Calculated properties

| compound | system | method | remark | net Bader charge of the nitrogen atom in the ground state [e] | atoms-in-molecules (AIM) charge on N with the core vacancy present and its charge counted [e] |
|---|---|---|---|---|---|
| β-Si3N4(0001) with 6.0 NH2 and 6.0 NH per nm² | surface N atom (bonded to 2 H and 2 Si; donating 2 H bonds to N; 1.4 Å below the adsorbate-free surface's top heavy atom) beside the adsorbed product of the step N-H* + MoCl5 → N-MoCl4* + HCl, coverage 0.67 per nm² | r2SCAN on r2SCAN+rVV10 geometries | the product may have lower forms | -1.81 | -1.56 |